First-principles data

At the Boltzmann equation in r2SCAN level, hexagonal Zn4W4Mo3N14 (space group P-6m2, No. 187) (temperature: 300) shows a mean lattice thermal conductivity in r2SCAN at 300 K of 17.3 W/(m K), a mean width of the phonons, as a share of their frequency, at 300 K by the Boltzmann equation in r2SCAN of 0.96 % and a share of the lattice thermal conductivity that is tunnelling between modes at 300 K by the Boltzmann equation in r2SCAN of 2.18 %.

According to r²SCAN, rhombohedral Sr5Sm2Rh (space group R-3m, No. 166) has a ratio of the second-greatest to the greatest of the three principal plasma energies of 0.95, a share of sunlight that a flat surface absorbs of 45 %, a transmittance of daylight through a film 10 nm thick of 45 %, a plasmonic quality −ε1/ε2 at 633 nm of 0.44, a reflectance at 633 nm of 53 % and a contrast of the reflectance between polarisations at 633 nm of 5 points.

At the r²SCAN level, the (01-18) surface of rhombohedral CoBO3 (space group R-3c, No. 167) (no spin) shows a surface energy of 1.79 J/m2.

At the r²SCAN level, cubic TlBaAl3O6 (space group P-43m, No. 215) shows a volume of 19.8 Å³/atom.

At the r2SCAN+rVV10 level, orthorhombic ScSe2S (space group Cmcm, No. 63) shows a shear modulus of 32 GPa and a Young's modulus of 81 GPa.

At the TASK level, 2H-CuAlO2 (space group P63/mmc) shows a calculated excess of the least direct gap over the band gap in TASK of 0.57 eV.

According to Boltzmann equation in r2SCAN, with Ge's mass set to 118.7, orthorhombic hafnium germanate (space group Cmmm, No. 65) (temperature: 300, grain: 20, mass of: Ge, mass: 118.7) has a mean lattice thermal conductivity in grains of 20 nm at 300 K by the Boltzmann equation in r2SCAN, with one element's mass changed of 7.28 W/(m K).

At the r²SCAN level, orthorhombic LiSr2Ge6 (space group Amm2, No. 38) shows a formation energy of -0.29 eV/atom.

At the linear response in r2SCAN level, cubic NiGaSi (space group F-43m, No. 216) shows an electron-phonon coupling λ of 0.43.

At the HSE06 level, orthorhombic Sn2GeTe3 (space group Pnma, No. 62) shows a calculated least direct gap of 1.02 eV.

At the HSE06 level, triclinic CuGaGeSiAs2P2 (space group P1, No. 1) shows a calculated band gap with spin-orbit coupling of 0.99 eV and an energy above competing phases of 14 meV/atom.

At the r²SCAN level, CrAlGe (space group Fdd2) shows a volume of 14.7 Å³/atom.